DFT results

amorphous phase of Ga2O3, one Ar atom, at one cell's lowest site, centred 1.28 Å from the nearest atom of the undisturbed glass, closest contact Ar to O 2.69 Å by r2SCAN on r2SCAN+rVV10 geometries (remark: not checked against measurements; a learned potential made the glass; bonds of the glass change) -> solution energy (from the free gas, negative if bound) 1.16 eV
hexagonal NbN [P-6m2], bismuth substituting for niobium, rich limits set by the pure elements or spontaneous vacancies, ignoring other compounds by RPBE on r2SCAN geometries (remark: not checked against measurements) -> solution energy (Nb-rich, Bi from bulk Bi) 6.46 eV, solution energy (N-rich, Bi from bulk Bi) 4.55 eV